Computed values

At the DFT (PBEsol) level, tetragonal CeSnO$_{4}$ (P4/mmm, No. 123) (-4.5% biaxial strain in the (001) plane, other dimensions held) (remark: without LO-TO splitting) shows a top optical phonon of 656 cm-1.
According to PET-OMAD-S (machine-learned potential), rock-salt SnAs (Fm-3m) (remark: without LO-TO splitting) has a top optical phonon of 95 cm-1.